{"formula": "GaIn₄P₃As₂", "sg": "Cm", "case": "neutral antisite phosphorus on the indium sublattice (site 1 of 4), 30-atom simulation cell", "xc": "HSE03", "calculated energy gap between occupied and unoccupied states [eV]": 0.052, "total spin magnetic moment of the cell [Bohr magnetons]": 0.039, "largest local magnetic moment (spin contribution) [Bohr magnetons]": 0.003}
{"formula": "B4 MgO (112̄0)", "case": "thickness t = 13.2 Å", "xc": "r²SCAN", "E_vac − E_CBM [eV]": 2.04, "lab value": "MgO (rocksalt, Fm-3m): electron affinity 0.85 eV (300 K)"}